DFT results

1. decomposition of chemisorbed or physisorbed SiCl₂F to surface-bound SiCl₂ and F on Co/Si-terminated CoSi(100): harmonic transition-state theory on r²SCAN+rVV10//rev-vdW-DF2 (remark: the same calculation in rev-vdW-DF2 missed its lab check on barriers; the slab's lower magnetic state isn't used) log10 of the forward rate constant in s⁻¹ (200 °C) 8.1, log10 of the forward rate constant in s⁻¹ (300 °C) 9.0, log10 of the forward rate constant in s⁻¹ (400 °C) 9.5, log10 of the backward rate constant in s⁻¹ (300 °C, per site at unit coverages) 11.8